DFT results

ordered PbS0.5Se0.5, 2D form; PBE; calculated band gap: 1.37 eV
NaSbO2 (P4mm, No. 99), biaxially strained by +2% in the (110) plane; GW (G0W0 from LDA); calculated band gap: 2.08 eV